{"formula": "tetragonal Hf₂O₈TiZr", "sg": "P4̄2m", "case": "under biaxial strain of +2.4% in the (001) plane, other dimensions fixed", "xc": "DFT (r2SCAN)", "mean in-plane stress (negative in compression) [GPa]": 12.28}
{"formula": "rhombohedral AlGaIn₂O₆", "sg": "R3", "case": "under biaxial strain of -3% in the (0001) plane, other dimensions fixed", "xc": "DFT-PBE", "mean in-plane stress (negative in compression) [GPa]": -16.06}
{"formula": "Mg14AlSb", "sg": "P-6m2", "case": "-2.4% biaxial strain in the (10-10) plane", "xc": "BLYP", "mean in-plane stress (negative in compression) [GPa]": -1.563}
{"formula": "tetragonal AlCuNi", "sg": "I4mm", "case": "-2% (100) biaxial strain", "xc": "DFT-PBEsol", "remark": "doubtful", "mean in-plane stress (negative in compression) [GPa]": -0.282}
{"formula": "monoclinic GeSb₂SnTe₅", "sg": "Cm", "case": "under biaxial strain of +2% in the (010) plane, other dimensions fixed", "xc": "DFT (LDA)", "mean in-plane stress (negative in compression) [GPa]": 1.505}
{"formula": "monoclinic N₄NbO₄Ta₃", "sg": "Cm", "case": "under biaxial strain of +3% in the (001) plane, other dimensions fixed", "xc": "DFT (r2SCAN)", "mean in-plane stress (negative in compression) [GPa]": 14.22}
{"formula": "cubic perovskite strontium titanate", "case": "+2% (001) biaxial strain", "xc": "DFT-PBEsol", "mean in-plane stress (negative in compression) [GPa]": 7.026}
{"formula": "monoclinic N₇Sc₄Y₃", "sg": "C2/m", "case": "-3.6% (001) biaxial strain", "xc": "DFT-PBE", "mean in-plane stress (negative in compression) [GPa]": -16.52}
{"formula": "orthorhombic zirconium titanate (ZrTiO₄)", "sg": "Cmmm", "case": "+2.4% (001) biaxial strain", "xc": "DFT (LDA)", "mean in-plane stress (negative in compression) [GPa]": 8.451}
{"formula": "monoclinic C₅GeSi₆", "sg": "Cm", "case": "-3% (010) biaxial strain", "xc": "DFT-PBEsol", "mean in-plane stress (negative in compression) [GPa]": -13.29}
{"formula": "nevskite (bismuth monoselenide)", "case": "-4.5% (0001) biaxial strain", "xc": "PBE+D3(BJ)", "mean in-plane stress (negative in compression) [GPa]": -3.513}
{"formula": "W2RhCo5", "sg": "Amm2", "case": "+2% biaxial strain in the (100) plane", "xc": "PET-OMat-S (machine-learned potential)", "mean in-plane stress (negative in compression) [GPa]": 9.515}
{"formula": "orthorhombic GeNi₂Si", "sg": "Pmn2₁", "case": "-1.5% (001) biaxial strain", "xc": "DFT-PBE", "mean in-plane stress (negative in compression) [GPa]": -3.292}
{"formula": "trigonal Ge₄SiSn₃", "sg": "P3m1", "case": "-1.5% (112̄0) biaxial strain", "xc": "DFT (r2SCAN)", "mean in-plane stress (negative in compression) [GPa]": -1.545}
{"formula": "orthorhombic BaHf₂O₆Sn", "sg": "Pmm2", "case": "+1.6% (001) biaxial strain", "xc": "DFT (r2SCAN)", "mean in-plane stress (negative in compression) [GPa]": 4.690}
{"formula": "trigonal Al₂C₆Cr₃Ta₅", "sg": "P3m1", "case": "+1.5% (0001) biaxial strain", "xc": "DFT-PBE", "mean in-plane stress (negative in compression) [GPa]": 5.575}
{"formula": "Au3Cu4", "sg": "Imm2", "case": "-2% biaxial strain in the (001) plane", "xc": "DFT-PBEsol", "remark": "doubtful", "mean in-plane stress (negative in compression) [GPa]": -2.682}
{"formula": "monoclinic GeN₈Si₅", "sg": "Pm", "case": "-2.25% (100) biaxial strain", "xc": "DFT (LDA)", "mean in-plane stress (negative in compression) [GPa]": -11.17}
{"formula": "beta-quartz silica", "case": "-2% (101̄0) biaxial strain", "xc": "DFT (r2SCAN)", "mean in-plane stress (negative in compression) [GPa]": -4.500}
{"formula": "orthorhombic Br₃Cs₂I₃Sn₂", "sg": "Pmmm", "case": "+1.5% (001) biaxial strain", "xc": "DFT (LDA)", "mean in-plane stress (negative in compression) [GPa]": 0.710}
{"formula": "tetragonal HfO₆RuSr₂", "sg": "P4/mmm", "case": "-0.8% (100) biaxial strain", "xc": "DFT-PBE", "mean in-plane stress (negative in compression) [GPa]": -2.578}
{"formula": "orthorhombic Cs₂O₃Pb", "sg": "Cmcm", "case": "under biaxial strain of +3% in the (001) plane, other dimensions fixed", "xc": "DFT-PBEsol", "mean in-plane stress (negative in compression) [GPa]": 2.397}
{"formula": "zuktamrurite (iron diphosphide)", "case": "+1.5% (001) biaxial strain", "xc": "DFT-PBEsol", "mean in-plane stress (negative in compression) [GPa]": 7.618}
{"formula": "cubic F₆HfZn", "sg": "Fm3̄m", "case": "under biaxial strain of -3.6% in the (110) plane, other dimensions fixed", "xc": "DFT-PBE", "mean in-plane stress (negative in compression) [GPa]": -8.206}